| Crystal | Space group | Case | Functional | Remark | Result |
|---|---|---|---|---|---|
| α-Al₂O₃ | R3̄c, No. 167 | complex formed by a hydrogen interstitial and magnesium incorporated on the aluminum sublattice (Hᵢ–Mg_Al), charge -1, spin 1/2, about C3 symmetry, nucleus: Al with 6 O at 1.86 to 1.98 Å, 2.77 Å from the atom with the most spin, mean of 3 alike | DD-PBE0 on HSE06 geometries | this charge is never the stable one | ²⁷Al quadrupolar coupling constant -3.89 MHz; site spin magnetisation (Voronoi-cell integration) -0.001 electrons |
| wurtzite AlN | P63mc | vacancy of N, charge 0, spin 1/2, about Cs symmetry, nucleus: Al with 3 N at 1.88 to 1.90 Å, with the most spin | HSE | - | ²⁷Al quadrupolar coupling constant 8.66 MHz; ηQ 0.58; site spin magnetisation (Voronoi-cell integration) 0.172 electrons; l = 0 projected spin population in the atom's PAW sphere 0.021 electrons; local p-channel spin population (PAW-sphere projection) 0.035 electrons; Nd↑ − Nd↓ in the atom's PAW sphere 0.008 electrons |